Simulation summary

When the reaction pyridine → C5H4N* + H* (by C-H scission, on the surface's metal atoms) on clean TiN(100) (lateral cell area: 1.16 nm²) is calculated with r2SCAN+rVV10 (remark: its electronic state is in doubt), the transition-state Bader charge of the reacting C atom is 0.22 e and the transition-state Bader charge of the reacting H atom is -0.30 e.
When the reaction Ru(tmm)(CO)3 → Ru(tmm)(CO)2* + CO* (Ru(tmm)(CO)3 = tricarbonyl(trimethylenemethane)ruthenium) at a full inhibitor layer of (dimethylamino)trimethylsilane (bound by SiMe3(NMe2) → SiC5H14N* + ½ H2; 1.9 per nm²) on Ru (0001), bare (lateral cell area: 1.57 nm²) is calculated with r2SCAN+rVV10 (remark: the inhibitors move aside, over an unknown barrier), the transition-state Bader charge of the reacting C atom is 0.70 e.
When the reaction MoCp2H2 → C10H11Mo* + H* (by C-H scission; MoCp2H2 = bis(cyclopentadienyl)dihydridomolybdenum) at a full inhibitor layer of butanethiol (bound by BuSH → C4H9* + S* + ½ H2; 2.7 per nm²) on W (110), bare (lateral cell area: 1.48 nm²) is calculated with r2SCAN+rVV10 (remark: the inhibitors move aside, over an unknown barrier), the transition-state Bader charge of the reacting C atom is -0.45 e and the transition-state Bader charge of the reacting H atom is -0.10 e.
We ran r2SCAN+rVV10 on the reaction Mo(CO)6 → Mo(CO)5* + CO* (dissociative adsorption) on bare Mo(110) facet (1.12 nm² slab cell) (remark: the saddle covers only a later part of the step) and found that its transition-state Bader charge of the reacting C atom is -0.11 e.
When the reaction Me* → CH2* + H* (ligand's decomposition on a metal; following CH4 → Me* + H) on bare Ir(111) facet (1.02 nm² slab cell) is calculated with r2SCAN+rVV10, the transition-state Bader charge of the reacting C atom is -0.25 e and the transition-state Bader charge of the reacting H atom is 0.02 e.
We ran r2SCAN+rVV10 on the reaction SiCl4(g) → SiCl3* + Cl* (dissociative adsorption; SiCl3 goes to the C atom and Cl to the Si atom) at an atom of a step's edge and a top atom bonded to it (bare Si and bare C) on H-covered 4H-SiC(000-1) with bilayer steps, apart from the reacting sites (2.62 nm² slab cell) and found that its transition-state Bader charge of the reacting C atom is -2.75 e and its transition-state Bader charge of the reacting Cl atom is -0.76 e.
When the reaction Ru(EtCp)2 → C14H17Ru* + H* (by C-H scission; Ru(EtCp)2 = bis(ethylcyclopentadienyl)ruthenium) at a full inhibitor layer of 1,3-dimethylimidazol-2-ylidene (bound by IMe → C5H7N2* + ½ H2; 3.4 per nm²) on Cu (111), bare (lateral cell area: 1.48 nm²) is calculated with r2SCAN+rVV10 (remark: an unconfirmed saddle; the inhibitors move aside, over an unknown barrier), the transition-state Bader charge of the reacting C atom is -0.17 e and the transition-state Bader charge of the reacting H atom is -0.12 e.
We ran r2SCAN+rVV10 on the reaction [C5H8N2]H* + RuO4 → [C5H8N2]ORuO2(OH)* at a full inhibitor layer of 1,3-dimethylimidazol-2-ylidene (bound by IMe + H* → C5H9N2*; 0.7 per nm²) on amorphous SiO2 with 4.1 OH per nm² (1.45 nm² cell) (remark: one patch of a glass that a learned potential made; the slab has a lower form) and found that its transition-state Bader charge of the reacting C atom is 0.54 e and its transition-state Bader charge of the reacting H atom is 0.27 e.